DFT results

Ge<sub>9</sub>Si [R3m, No. 160] was studied in PET-OMat-S (machine-learned potential), where its bulk modulus equals 58 GPa.

MgZn<sub>5</sub>S<sub>6</sub> [Pmm2, No. 25] was studied in PBEsol, where its bulk modulus equals 75 GPa.

Within LDA, Na<sub>2</sub>AsPS<sub>4</sub> [P1, No. 1] (remark: doubtful) is found to have a hole mass (harmonic mean over directions) of 0.714 m_e.

Within r2SCAN, ZrAg<sub>5</sub> [P4/mmm, No. 123] is found to have a resistivity from phonons at 300 K (in the basal plane) of 16.86 μΩ cm, a resistivity from phonons at 300 K (along c) of 28.40 μΩ cm, an electron-phonon coupling constant λ of 0.585 and an electrons' mean free path at 300 K of 8.997 nm.

Au<sub>2</sub>SbAsS<sub>4</sub> [P1, No. 1] was studied in OFR2 (remark: doubtful: the cell and its end members may not have kept one structure), where its energy of mixing from AuSbS2 and AuAsS2 in the P-1 structure equals 4.177 meV/atom.

Within TM, W<sub>3</sub>Co [Pm-3n, No. 223] (at the lattice parameters of V<sub>3</sub>Co) is found to have a density of states within about 0.2 eV of the Fermi level of 1.000 states/eV per atom, a spin polarisation near the Fermi level of -19.87 % and a largest spin moment on one atom of 0.650 μB.

Ca3SeSiC2 [Cmmm] was studied in HISS, where its mean electron effective mass equals 0.30 m_e.

Within PBEsol, HfThF<sub>8</sub> [I-4m2, No. 119] is found to have a shear modulus (Hill average) of 24.41 GPa, a Young's modulus (Hill average) of 64.66 GPa, an elastic constant C11 of 195.6 GPa, an elastic constant C12 of 60.05 GPa and an elastic constant C13 of 40.60 GPa.

WMo<sub>2</sub>S<sub>2</sub>Se<sub>4</sub> [Cm, No. 8] (+1.2% axial strain in the [010] direction) was studied in optB88-vdW, where its volume equals 20 Å³/atom.

Within PET-OMAD-S (machine-learned potential), TiZrSnC [P-6m2, No. 187] is found to have a formation energy of -0.8 eV/atom.

Sb<sub>4</sub>AlNAs<sub>4</sub> [I-4, No. 82] (+1% axial strain in the [110] direction) was studied in HSE06 (remark: doubtful), where its theoretical smallest direct gap equals 0.579 eV.

LiGaI<sub>4</sub> [I-4, No. 82] was studied in r2SCAN+D3(BJ), where its theoretical band gap equals 3.1 eV.

KPt2Se3 [R-3m] was studied in PBEsol, where its lowest optical phonon at the zone centre (negative if imaginary) equals 51.10 cm⁻¹.

KNaIn2I4 [P2/m] was studied in TASK, where its mean electron effective mass equals 0.70 m_e.

CaMgSeS [Amm2, No. 38] was studied in PBEsol, where its lowest optical phonon at the zone centre (negative if imaginary) equals -82.50 cm⁻¹.

KRb₂ScCl₆ [R3̄] was studied in r2SCAN, where its volume equals 31 Å³/atom.

Within HSE06, LuInW<sub>2</sub>O<sub>8</sub> [P-3m1, No. 164] (at the lattice parameters of ScInW<sub>2</sub>O<sub>8</sub>) is found to have a theoretical band gap of 4.8 eV.

Within LDA, TaNb<sub>2</sub>C<sub>3</sub> [P-62c, No. 190] (remark: doubtful: it includes the strain energy of another functional's geometry) is found to have a formation energy of -0.1 eV/atom.

MgZnSn<sub>2</sub>As<sub>4</sub> [I-4, No. 82] was studied in PET-OMAD-S (machine-learned potential), where its shear modulus (Hill average) equals 24.05 GPa, its Young's modulus (Hill average) equals 62.69 GPa, its highest zone-centre vibration of the computed cell equals 298.2 cm⁻¹, its energy of mixing from ZnSnAs2 and MgSnAs2 in the I-42d structure equals 7.556 meV/atom, its Poisson's ratio (Hill average) equals 0.303 and its longitudinal speed of sound in a polycrystal equals 4.149 km/s.

CsSbCl<sub>6</sub> [R-3, No. 148] was studied in r2SCAN+D3(BJ)-ATM, where its volume equals 30 Å³/atom.

LaInS<sub>2</sub> [R-3m, No. 166] was studied in r2SCAN, where its formation energy equals -1.6 eV/atom.

Within N12, Be<sub>2</sub>Mg<sub>2</sub>Se<sub>3</sub>Te [R3m, No. 160] is found to have a hole mass (harmonic mean over directions) of 0.399 m_e, an elastic constant C11 of 75.62 GPa, an elastic constant C12 of 34.68 GPa, an elastic constant C13 of 29.12 GPa and an elastic constant C33 of 121.0 GPa.

GeSi<sub>3</sub>C<sub>3</sub>Sn [Cm, No. 8] was studied in SevenNet-0 (machine-learned potential), where its bulk modulus equals 150 GPa.

Within vdW-DF2, P<sub>2</sub>Te<sub>2</sub>S [R-3m, No. 166] is found to have a formation energy of 0.2 eV/atom.